First-principles data

Within HISS, a Si dangling bond (backed by two O and one Si) near the interface of SiO2 on Si(001) (model 2) (0.9 Å into the amorphous SiO2 from interface 1, Fermi level at the VBM of Si, against H2 molecules) (remark: one site in one model; a nearby site is lower; a lower state of another sort isn't counted; not checked against measurements) is found to have an E^f (q = 0), H-passivated site as reference of 1.55 eV and an E^f (q = -1), H-passivated site as reference of 3.23 eV.
Within r²SCAN, a dangling bond on a Si atom back-bonded to two Si atoms and one O atom near the HfO2/SiO2/Si(001) interface (model 2) (0.6 Å into the Si from interface 4, the lower (001) face of Si against SiO2, Fermi level at the VBM of Si, against H2 molecules) (remark: one site in one model; not checked against measurements) is found to have an E^f (q = +1), H-passivated site as reference of 1.40 eV, an E^f (q = 0), H-passivated site as reference of 1.33 eV and an E^f (q = -1), H-passivated site as reference of 2.20 eV.